Simulation summary

| Formula | System | Method | Al-H bond distance (bond that forms during the reaction) [Å] | Al-H Mayer bond order (bond formed by the reaction) |
|---|---|---|---|---|
| reactant complex of the gas-phase ligand exchange MoH2(EtCp)2 + Al(CH3)3 → MoH(EtCp)2(CH3) + AlH(CH3)2 | singlet | ωB97X-D3(BJ) | 1.84 | 0.23 |